Calculated properties

ScTiCoZn (P4mm); r2SCAN; volumetric mass density: 5.739 g cm⁻³; ⟨dNN⟩: 2.658 Å; a: 3.121 Å; unit cell dimension c: 6.452 Å; average nearest-neighbor distance at the 13-coordinate Ti site: 2.814 Å
TaTi3Bi2P2 (P3m1); LDA (remark: without LO-TO splitting); highest optical phonon frequency at Γ: 438 cm⁻¹
SrBa3Ti4O12 (Amm2), at the lattice parameters of SrPb3Ti4O12; HSE12; theoretical Eg: 3.84 eV
CaMnF6 (P312); PBEsol; elastic constant C44: 39.57 GPa; maximum local spin moment: 2.689 μB; magneto-crystalline anisotropy energy per atom (positive values indicate an easy axis): -0.006 meV/atom; magnetocrystalline anisotropy energy density (positive for an easy axis): -0.068 MJ/m³; Poisson's ratio (Voigt–Reuss–Hill average): 0.311; longitudinal acoustic velocity (polycrystalline average): 4.674 km/s
NaGaAsH (P63mc); EV93; conduction-band effective mass: 0.11 m0
SrMg2Ag2 (I4/mmm); HSE06; bulk modulus B0: 39 GPa
AlInTe3 (R3m); r2SCAN; conduction-band effective mass: 0.29 m0
SrRuAl2 (Cmcm); MACE-MPA-0 (machine-learned potential) (remark: without LO-TO splitting); highest optical phonon frequency at Γ: 313 cm⁻¹
Ag2TiN2 (P-3m1); PET-MAD-S 1.6 (machine-learned potential); elastic constant C44: 33.76 GPa; Poisson's ratio (Voigt–Reuss–Hill average): 0.335; longitudinal acoustic velocity (polycrystalline average): 5.331 km/s; polycrystalline transverse sound velocity: 2.655 km/s; θD^el: 384.3 K
Nb2WAl12 (Cm); TM; N(E) within ~0.4 eV of EF: 0.435 states/eV per atom
TaO2 (I41/a), [110]–[001] shear strain: +4.5%; HSE06 (remark: without LO-TO splitting); highest optical phonon frequency at Γ: 839 cm⁻¹
TaCoSi (P-42m); TASK (remark: doubtful); real part of the complex refractive index at 193 nm: 1.859
GeBi2S2Te2 (Imm2), external pressure of 6 GPa; r2SCAN; largest Te–ligand distance in the first coordination shell: 3.194 Å; relative volume change: -12.12 %
CsRbSrH4 (Cmcm); SCAN+rVV10; heat of formation: -0.42 eV per atom
ZnSn2Se3 (I4/mmm), at the lattice parameters of CdSn2Se3; LDA; N(E) within ~0.2 eV of EF: 0.146 states/eV per atom
Mg3LuTi2N3O3 (C2/m); r2SCAN; θD^el: 755.6 K